DFT results

Formula, Space group, Case, Functional, Remark, Result
NbS2Se4TaW, Cm, -, LDA, doubtful: it includes the strain energy of another functional's geometry, E_f -0.93 eV/atom
ordered Bi2S1.5Te1.5, Cm, -, RPBE+D3, -, hole conductivity effective mass (directional harmonic mean) 0.299 mₑ
B8Re3W, Cm, "neutral V_Re center (site 1 of 2), pure-element reservoirs, 24-atom supercell", MACE-MPA-0 (machine-learned potential), -, defect formation energy 4.33 eV
NiAs-type CuSn, -, "Au_Cu center, 12.5% Au-doped", LDA, -, "near-Fermi-level density of states (DOS, window half-width ≈ 0.4 eV) 0.319 states/eV per atom"